{"compound": "BiHgAs (01-12) surface", "space_group": "P3m1", "method": "r2SCAN+rVV10", "remark": "perhaps lowered by a distortion", "surface energy [J/m2]": 0.47}
{"compound": "Cs2NiO2", "space_group": "I4/mmm", "system": "(110) surface", "method": "DFT (r2SCAN)", "remark": "on (110), C next to Cs and Ni, H to Cs, Ni and O", "barrier to splitting adsorbed CH4 in r2SCAN [eV]": 1.67, "barrier to splitting gaseous CH4 in r2SCAN [eV]": 1.566, "transition-state energy for splitting CH4 in r2SCAN [eV]": 1.57}